{"formula": "WSi2 (tungsten silicide)", "sg": "#139", "case": "V_Si center", "xc": "DFT-r2SCAN", "remark": "this method missed its lab check on diffusion in compounds; may not be converged with the cell's size", "effective formation energy (stoichiometric crystal at 300 °C) [eV]": 2.01}